{"formula": "Sc8As3Se4", "sg": "C2/m", "case": "Sn at the As position (site 2 of 2), 1 out of 6", "xc": "DFT-r2SCAN", "unit-cell edge length a [Å]": 10.89, "lattice parameter b [Å]": 10.90, "cell parameter along the c axis [Å]": 7.695, "average bond length at the dopant site (6 nearest neighbors) [Å]": 2.801, "per-atom volume change ΔV/V0 [%]": 1.917}
{"formula": "AlMn2Ti", "sg": "Fm-3m", "case": "Sn at the Al position, 1 out of 8", "xc": "DFT-PBEsol", "unit-cell edge length a [Å]": 5.902, "average bond length at the dopant site (8 nearest neighbors) [Å]": 2.610, "per-atom volume change ΔV/V0 [%]": 1.150}
{"formula": "SnBa5Ge2", "sg": "Fmmm", "case": "Rb at the Ba position (14-fold site), 1 out of 20", "xc": "DFT-r2SCAN", "unit-cell edge length a [Å]": 12.33, "lattice parameter b [Å]": 12.33, "cell parameter along the c axis [Å]": 16.95, "average bond length at the dopant site (14 nearest neighbors) [Å]": 3.881, "per-atom volume change ΔV/V0 [%]": 0.194}
{"formula": "InGa6P3As4", "sg": "P1", "xc": "DFT-r2SCAN", "unit-cell edge length a [Å]": 3.979, "lattice parameter b [Å]": 6.900, "cell parameter along the c axis [Å]": 11.97}
{"formula": "PtNiO3", "sg": "R-3", "case": "F at the O position, 1 out of 24", "xc": "DFT-r2SCAN", "remark": "not the ground state", "unit-cell edge length a [Å]": 5.161, "cell parameter along the c axis [Å]": 13.75, "average bond length at the dopant site (4 nearest neighbors) [Å]": 2.192, "per-atom volume change ΔV/V0 [%]": 0.916}
{"formula": "Cu3SbS4", "sg": "Pmn21", "case": "F at the S position (site 3 of 3), 1 out of 16", "xc": "DFT-r2SCAN", "unit-cell edge length a [Å]": 7.577, "lattice parameter b [Å]": 6.486, "cell parameter along the c axis [Å]": 6.213, "average bond length at the dopant site (4 nearest neighbors) [Å]": 2.343, "per-atom volume change ΔV/V0 [%]": -1.426}
{"formula": "ZnLa2BaS5", "sg": "I4/mcm", "case": "Y at the La position, 1 out of 8", "xc": "DFT-PBEsol", "unit-cell edge length a [Å]": 7.844, "cell parameter along the c axis [Å]": 13.50, "average bond length at the dopant site (8 nearest neighbors) [Å]": 2.899, "per-atom volume change ΔV/V0 [%]": -0.982}
{"formula": "LaCuAlSi2", "sg": "I-4m2", "xc": "DFT-r2SCAN", "unit-cell edge length a [Å]": 4.122, "cell parameter along the c axis [Å]": 10.68, "density [g/cc]": 5.229, "average nearest-neighbour interatomic distance [Å]": 2.630, "smallest interatomic separation [Å]": 2.484}
{"formula": "Al4PtIr3", "sg": "P4/mmm", "xc": "DFT-r2SCAN", "unit-cell edge length a [Å]": 2.921, "cell parameter along the c axis [Å]": 12.85, "density [g/cc]": 13.32, "average nearest-neighbour interatomic distance [Å]": 2.605, "smallest interatomic separation [Å]": 2.588}
{"formula": "ZnCuPt2", "sg": "P4/mmm", "xc": "DFT-r2SCAN", "unit-cell edge length a [Å]": 3.959, "cell parameter along the c axis [Å]": 3.523}
{"formula": "Al4GaAg3La2", "sg": "P-4m2", "xc": "DFT-r2SCAN", "unit-cell edge length a [Å]": 4.431, "cell parameter along the c axis [Å]": 10.75}
{"formula": "SrAu3Si2", "sg": "P-1", "case": "Ga substituting for Si (6-fold site), 1 in 8", "xc": "DFT-r2SCAN", "unit-cell edge length a [Å]": 4.338, "lattice parameter b [Å]": 7.632, "cell parameter along the c axis [Å]": 8.309, "average bond length at the dopant site (6 nearest neighbors) [Å]": 2.701, "per-atom volume change ΔV/V0 [%]": 0.624}
{"formula": "ordered CuAlS0.5Te1.5", "sg": "C2", "case": "P at the S position, 1 out of 4", "xc": "DFT-r2SCAN", "unit-cell edge length a [Å]": 13.02, "lattice parameter b [Å]": 5.836, "cell parameter along the c axis [Å]": 5.844, "average bond length at the dopant site (4 nearest neighbors) [Å]": 2.281, "per-atom volume change ΔV/V0 [%]": 0.161}
{"formula": "La3Y5S8", "sg": "R-3m", "case": "Se substituting for S (next to 2 La and 4 Y), 1 in 16", "xc": "DFT-r2SCAN", "unit-cell edge length a [Å]": 7.987, "cell parameter along the c axis [Å]": 19.89, "average bond length at the dopant site (6 nearest neighbors) [Å]": 2.937, "per-atom volume change ΔV/V0 [%]": 0.791}
{"formula": "A-type Y2O3", "sg": "P-3m1", "case": "H substituting for O (6-fold site), 5.56% H", "xc": "DFT-r2SCAN", "unit-cell edge length a [Å]": 3.691, "cell parameter along the c axis [Å]": 5.779, "average bond length at the dopant site (6 nearest neighbors) [Å]": 2.680, "per-atom volume change ΔV/V0 [%]": 0.775}
{"formula": "Sn3TiSSe7", "sg": "Pm", "case": "Te at the Se position (site 3 of 7), 1 out of 14", "xc": "r2SCAN+D3(BJ)", "unit-cell edge length a [Å]": 6.570, "lattice parameter b [Å]": 3.759, "cell parameter along the c axis [Å]": 12.36, "average bond length at the dopant site (3 nearest neighbors) [Å]": 2.879, "per-atom volume change ΔV/V0 [%]": 1.828}